Calculated properties

γ-Ca2SiO4 (Pnma), -2% biaxial strain in the (100) plane by rigid-ion Morse (force field) → energy relative to the unstrained cell 5.739 meV/atom, mean in-plane stress, positive in tension -3.343 GPa
monoclinic Zr4Hf4C3N5 (Cm), +3.6% [100]/[010] shear strain by PET-MAD-S 1.6 (machine-learned potential) → energy relative to the unstrained cell 9.298 meV/atom, shear stress 6.789 GPa
orthorhombic ordered Ge0.375Si0.625 (Amm2), (100) plane strained biaxially by -1% by Tersoff (force field) → energy relative to the unstrained cell 2.572 meV/atom, mean in-plane stress, positive in tension -1.995 GPa
orthorhombic ordered Si0.5Ge0.5 (Imm2), (001) plane strained biaxially by -1.5% by PBE → energy relative to the unstrained cell 4.759 meV/atom, mean in-plane stress, positive in tension -2.191 GPa
cubic Rh2MnO4 (Fd-3m), (001) plane strained biaxially by +2.4% by CHGNet 0.3.0 (machine-learned potential) → energy relative to the unstrained cell 2.027 meV/atom, mean in-plane stress, positive in tension 1.342 GPa
orthorhombic ordered Sn0.25Si0.75 (Pmma), +4.5% [010] uniaxial strain by PBE (remark: doubtful) → energy relative to the unstrained cell 12.54 meV/atom
tetragonal SnTiBa2O6 (P4/mmm), (110) biaxial strain, ε∥ = +2%, ε⊥ = 0 by r2SCAN → energy relative to the unstrained cell 11.75 meV/atom, mean in-plane stress, positive in tension 7.111 GPa
trigonal CuAgCo (P3m1), (0001) plane strained biaxially by -1.5% by EAM (force field) → energy relative to the unstrained cell 4.534 meV/atom, mean in-plane stress, positive in tension -3.651 GPa
C (Fd-3m), -1% uniaxial strain along [110] by PBEsol → energy relative to the unstrained cell 2.157 meV/atom, uniaxial stress, positive in tension -11.96 GPa
rhombohedral SnAu5 (R32), (0001) biaxial strain, ε∥ = -2.25%, ε⊥ = 0 by PBE (remark: doubtful) → energy relative to the unstrained cell 17.04 meV/atom
19H-silicon carbide, (0001) plane strained biaxially by +2.4% by Vashishta (force field) → energy relative to the unstrained cell 15.59 meV/atom, mean in-plane stress, positive in tension 9.592 GPa
Ga3AlSb4 (R3m), +1.12% shear strain between [0001] and [1-100] by SevenNet-l3i5 (machine-learned potential) → energy relative to the unstrained cell 0.178 meV/atom, shear stress 0.171 GPa
tetragonal KNbO3 (potassium niobium oxide) (P4mm), -2.25% [110] uniaxial strain, lateral dimensions fixed by r2SCAN+D3(BJ)-ATM → energy relative to the unstrained cell 7.151 meV/atom, uniaxial stress, positive in tension -8.051 GPa
orthorhombic Pt3IrMo4 (Pmm2), (001) biaxial strain, ε∥ = -2.25%, ε⊥ = 0 by PET-MAD-S 1.6 (machine-learned potential) → energy relative to the unstrained cell 31.07 meV/atom, mean in-plane stress, positive in tension -15.61 GPa
tetragonal BTO (P4mm), -1% [001] uniaxial strain by PBEsol → energy relative to the unstrained cell 0.496 meV/atom, uniaxial stress, positive in tension -1.024 GPa
OII-hafnia, (100) plane strained biaxially by -1.5% by r2SCAN → energy relative to the unstrained cell 6.642 meV/atom, mean in-plane stress, positive in tension -7.327 GPa
B4 magnesia, +1.8% [1-100]/[0001] shear strain by rigid-ion Morse (force field) → energy relative to the unstrained cell 0.497 meV/atom, shear stress 0.733 GPa
monoclinic SiCl3 (C2/m), +2.25% [010]/[100] shear strain by r2SCAN+D3(BJ) → energy relative to the unstrained cell 0.296 meV/atom, shear stress 0.142 GPa
monoclinic ordered Ga0.75Al0.25N (Pm), (001) biaxial strain, ε∥ = -2.25%, ε⊥ = 0 by PET-MAD-S 1.6 (machine-learned potential) → energy relative to the unstrained cell 17.23 meV/atom, mean in-plane stress, positive in tension -11.50 GPa
trigonal CuI (copper iodide) (P3m1), (0001) biaxial strain, ε∥ = +2%, ε⊥ = 0 by MACE-MPA-0+D3(BJ) (machine-learned potential) → energy relative to the unstrained cell 4.692 meV/atom, mean in-plane stress, positive in tension 1.408 GPa
rhombohedral TlScSe2 (R-3m), -3.6% [0001] uniaxial strain, lateral dimensions fixed by r2SCAN → energy relative to the unstrained cell 10.12 meV/atom, uniaxial stress, positive in tension -3.436 GPa
rock-salt magnesium sulphide (Fm-3m), (001) plane strained biaxially by -1% by PET-OMAD-S (machine-learned potential) → energy relative to the unstrained cell 1.853 meV/atom, mean in-plane stress, positive in tension -1.746 GPa
orthorhombic NiPt2Ge2 (Amm2), +0.5% [100] uniaxial strain by MACE-MPA-0 (machine-learned potential) → energy relative to the unstrained cell 0.166 meV/atom, uniaxial stress, positive in tension 0.686 GPa
gallium antimonide-I, (001) biaxial strain, ε∥ = +2%, ε⊥ = 0 by PBE → energy relative to the unstrained cell 6.871 meV/atom, mean in-plane stress, positive in tension 1.869 GPa